DFT results

HfO2 film on the Si(001) substrate, O atom (bonded to 3 Hf at 2.02 to 2.08 Å; 2.7 Å from the defect's centre; 3.5 Å into the amorphous HfO2 from the interface) at an O vacancy (charge +2; 5.3 Å into the amorphous HfO2 from the interface) in a stack by PBEsol ΔSCF on HSE06 geometries (remark: atoms' shifts narrowly missed their lab check; one small model of the interface; includes a wider rearrangement of the stack; atoms move off their sites; the defect has rebonded away from its first site) → O 1s final-state shift, referenced to the mean peak position in the interior of the pristine amorphous HfO2 0.04 eV
hydroxylated w-ZnO(0001) with a bridging OH coverage of 5.6 nm⁻², surface O atom (bonded to H and Zn, and to Si of the adsorbate; donating an H bond to O; 0.6 Å above the adsorbate-free surface's top heavy atom) beside intact adsorbed SiHCl3, surface concentration Γ = 0.92 nm⁻² by r²SCAN ΔSCF on r²SCAN+rVV10 geometries (remark: its lab check passed, but had no case like this; the slab has an unscreened polarization field; at best metastable, as a reacted form is lower; a bond of the surface opens) → final-state contribution to the O 1s core-level shift relative to the substrate peak 1.18 eV